Calculated properties

Y2MnIr4As3 in P-4m2 was studied in SevenNet-l3i5 (machine-learned potential) (remark: not the ground state; doubtful: it relaxed to a cell whose proportions differ from the given one's by over 8%), where its Voigt–Reuss–Hill shear modulus equals 39.62 GPa, its Young's modulus (Voigt–Reuss–Hill average) equals 109.0 GPa, its C11 equals 179.8 GPa, its C12 equals 117.4 GPa, its C13 equals 122.3 GPa and its C33 equals 240.4 GPa.